DFT results

HSE06 predicts that Ta₂ZrO₆ (space group P2₁/c, no. 14) has a calculated energy band gap of 1.23 eV. r²SCAN gives YFeOs (space group Cmcm) a calculated energy band gap of 0.00 eV. r²SCAN predicts that Zn₂Gd₂O₅ (space group C222₁, no. 20) has a calculated energy band gap of 3.14 eV. r²SCAN+U predicts that VMn₂O₄ (space group I4₁/amd, no. 141) has a calculated energy band gap of 0.88 eV.